We ran HSE06@PBE on Ga$_2$InP$_3$ [#156] and found that its computed band gap is 1.79 eV. We ran revTPSS on Ge$_4$Sn [#119] and found that its volume is 25.5 Å³/atom. When GeNbCSn [#25] is calculated with MACE-MPA-0 (machine-learned potential) (remark: doubtful: it relaxed to a cell whose proportions differ from the given one's by over 8%), the energy of formation is 0.40 eV/atom. We ran vdW-DF-C09 on TiOS [#65] and found that its energy of formation is -2.44 eV/atom. We ran PBE on InAl2N3 [Cmc21] (+1% biaxial strain in the (001) plane) and found that its volume is 12.3 Å³/atom. When bcc wolfram is calculated with revPBE, the density of states within about 0.2 eV of the Fermi level is 0.456 states/eV per atom and the mean Fermi velocity is 8.016 10⁵ m/s. When Ni$_2$PdPtGe$_4$ [#6] is calculated with LDA, the density of states within about 0.2 eV of the Fermi level is 0.351 states/eV per atom. We ran RPBE on Ta$_3$Hf$_2$C$_5$ [#166] (-1% [1$\bar{1}$00] uniaxial strain) and found that its volume is 11.8 Å³/atom. We ran PBE0@PBE on elpasolite caesium silver indium chloride (pressure: 2 GPa) and found that its computed band gap is 3.05 eV. We ran PBEsol on ScTlS2 [P63/mmc] (+3.6% shear strain between [0001] and [1-100]) and found that its computed smallest direct gap is 1.508 eV. We ran HSE06 on BaTiS3 [Amm2] (remark: doubtful: the step to a band edge, which was taken from another method's bands, may not hold here) and found that its computed band gap is 0.51 eV. Experimentally, BaTiS3 (hexagonal, P63cm) has a band gap of 0.3 eV (approximate value). We ran SCAN on MoNb [#65] ((001) plane strained biaxially by -3%, remaining dimensions unchanged) and found that its computed band gap is 0.00 eV. When Ru2Pb3 [P-4c2] is calculated with PET-MAD-S 1.6 (machine-learned potential) (remark: without LO-TO splitting), the top optical phonon is 213 cm-1. When Ti$_4$Si$_3$Ge [#69] is calculated with PBE, the density of states within about 0.2 eV of the Fermi level is 0.607 states/eV per atom. We ran SCAN on HfSiC$_2$ [#186] and found that its computed band gap is 1.36 eV. When a nanosheet of indium(II) sulfide (under an in-plane biaxial strain of -0.5%) is calculated with rSCAN, the mean electron mass is 0.38 m_e.